First-principles data

| Crystal | Symmetry | Case | Theory | Remark | Result |
|---|---|---|---|---|---|
| a free-standing (001) film of 6 cation layers cut from monoclinic (P21/c) ZrO2 | - | with 1 × (O replaced by 2 Cl) on each face per 27 Å² cell | r²SCAN+rVV10 | not checked against measurements | average cation–Cl bond length for surface Cl coordinated to 1 cation 2.40 Å; Bader charge averaged over surface Cl atoms with 1 cation–Cl bond -0.64 e; mean cation–Cl bond length for 2-coordinate Cl at the surface 2.64 Å; average q$_{Bader}$ of surface Cl bound to 2 cations -0.67 e; mean cation–O bond length for 3-coordinate O at the surface 2.11 Å; average q$_{Bader}$ of surface O bound to 3 cations -1.28 e |
| hydroxylated α-Al$_{2}$O$_{3}$(0001) surface with 15.3 bridging OH groups per nm² | - | surface Al atom (bonded to 5 O, and to F of the adsorbate; 0.9 Å below the adsorbate-free surface's top heavy atom) beside reacted PF5 (split into F4HOP (with OH from the slab, with no bond to the surface) and F (on Al)), surface concentration Γ = 0.73 nm⁻² | r²SCAN on r²SCAN+rVV10 geometries | other products may be lower | Bader charge on Al in the ground state 2.51 e; final-state Bader charge of Al, including the core-hole charge 3.02 e |
| Cu | Fm-3m | F-P pair (F on Cu's site and P on Cu's site), 108-site supercell, 3.22 Å apart, on lattice sites 3.57 Å apart, sharing 4 host neighbours | r2SCAN | this method missed its lab check on indium's pairs in Cu and Ag | binding energy (positive for attraction) 0.191 eV |
| one Pb atom on free-standing monolayer 1H-MoS2 with one S vacancy in the upper face | - | - | RPBE on r²SCAN+rVV10 geometries | the same calculation in r2SCAN+rVV10 missed its lab check | binding energy at the most stable site, relative to the free atom (positive = bound) 2.41 eV; relative energy of the permeation transition state (reference: isolated atom) 5.32 eV; most favourable site energy, adatom on the perfect sheet taken as zero -1.81 eV; energy at the top of the pass-through path measured from the adatom state on the pristine monolayer 5.91 eV |
| gas-phase DEA reaction e⁻ + WCl → W⁻ + Cl | - | - | B2GP-PLYP-D3(BJ)//ωB97X-D3(BJ) | not checked against measurements | thermodynamic threshold (T = 0 K) 3.31 eV |
| a-Si$_{3}$N$_{4}$ with 4.3 NH$_{2}$/nm² and 4.3 NH/nm² | - | hydridodimethylaluminium adsorbed, lateral cell area: 1.16 nm² | r²SCAN+rVV10 | one patch of a glass that a learned potential made; the slab has a lower form | shortest distance from the molecule's Al to the surface's N 2.03 Å; total Bader charge of the adsorbed molecule 0.01 e |
| Ag (fcc) Σ=5 symmetric tilt GB, GB plane (210), rotation axis [001] | - | - | PBEsol | not checked against measurements | ideal work of separation 1.77 J/m² |
| gaseous SiI3OH | - | 10 Pa partial pressure, N$_{2}$ buffer gas at 100 Pa | unimolecular rate theory on r²SCAN-D4//PBE0-D3(BJ) | the same calculation in ωB97M-V missed its lab check on main-group rates | log10 of the total first-order rate constant for one-step unimolecular decomposition, in s⁻¹, at 100 °C -17.0; log10 of the total first-order rate constant for one-step unimolecular decomposition, in s⁻¹, at 200 °C -10.7; log10 of the total first-order rate constant for one-step unimolecular decomposition, in s⁻¹, at 300 °C -6.5; log10 of the total first-order rate constant for one-step unimolecular decomposition, in s⁻¹, at 400 °C -3.6; onset temperature of one-step unimolecular decomposition, criterion k$_{tot}$ = 0.01 s⁻¹ 475 °C |
| N on O's site in amorphous In-Zn oxide (In:Zn = 1:3) | - | at an O site originally bonded to Zn at 1.95 Å, Zn at 1.98 Å, Zn at 2.01 Å, In at 2.22 Å | r2SCAN | a learned potential made the glass; not checked against measurements, and a related check on crystals missed; a single hole may be bound too weakly; one site in one model; the holes would rather be in the valence band | effective correlation energy U 0.33 eV |
| W surface vacancy on bcc W(310) | - | ideal, unreconstructed surface | r2SCAN | this method missed its lab check on pure metals' adatoms | diffusion barrier E$_{m}$ along [001] 2.11 eV; E$_{a}$ (E$_{f}$ + E$_{m}$) for diffusion along [001] 2.38 eV; E$_{m⊥}$, migration barrier perpendicular to the [001] direction 2.84 eV; activation energy for diffusion perpendicular to [001] (sum of formation and migration energies) 3.11 eV |
| gas-phase reaction Ir(EtCp)(cod) → Ir(cod) + EtCp | - | cod: 1,5-cyclooctadiene | CCSD(T)//PBE0-D3(BJ) | not checked against measurements | bond dissociation energy at 298 K (as an enthalpy) 486.1 kJ/mol |
| α-cristobalite SiO$_{2}$(101) surface with 4.9 single silanols/nm² | - | etch step (*O)3SiCl + HCl(g) → (*O)2SiCl2 + *OH (HCl breaking the Si-O back bond), periodic slab with a lateral area of 1.63 nm² | HSE06-D3(BJ)//r²SCAN+rVV10 with a CCSD(T) cluster correction | not checked against measurements | pre-reaction adsorption energy (negative = favorable) -0.34 eV; relative energy of the product (separated reactants = 0) 1.02 eV |
| intermediate IM2 in the Ge-Si bond-breaking reaction of OH⁻(aq) with the SiGe model cluster Ge(GeH$_{3}$)(SiH$_{3}$)(OH)-SiH$_{3}$ | - | 3 further explicit waters, etchant at 1 mol/L, associative path; at this point: with the bond broken and a new group on the center | ωB97M-V/SMD//B3LYP-D4 | - | central Ge atomic charge (IAO) 0.85 e; IAO partial charge of the leaving silicon atom -0.27 e |
| dihafnium silicide | #140 | - | RPBE | not checked against measurements | A$_{FS}$ (sum of spin-up and spin-down) 15.6 Å⁻²; average carrier speed at the Fermi level 4.91 ×10⁵ m/s; g(E$_{F}$), electronic density of states per atom at the Fermi level 0.466 states/(eV atom) |
| the reaction MoBr4(g) + 1/2 Si2H6(g) → Mo(s) + SiBr4(g) + 3/2 H2(g) | - | - | RPBE//rev-vdW-DF2 | this method missed its lab check, putting depositions too far uphill | electronic reaction energy ΔE$_{r}$ -1.65 eV; reaction free energy at 200 °C with each gas at 1 bar -1.96 eV; reaction free energy at 300 °C with each gas at 1 bar -2.01 eV; reaction free energy at 400 °C with each gas at 1 bar -2.07 eV |
| zinc-blende Si$_{0.5}$Ge$_{0.5}$ | - | B at an interstitial site ($\mathrm{B_{i}}$), an ordered alloy, charge 0, spin 1/2, about Cs symmetry, nucleus: Ge with 1 B at 1.98 Å and 2 Si at 2.32 Å, with the most spin | DD-PBE0 on HSE06 geometries | this charge is never the stable one | spin-up minus spin-down electron count in the atom's Voronoi cell 0.389 electrons |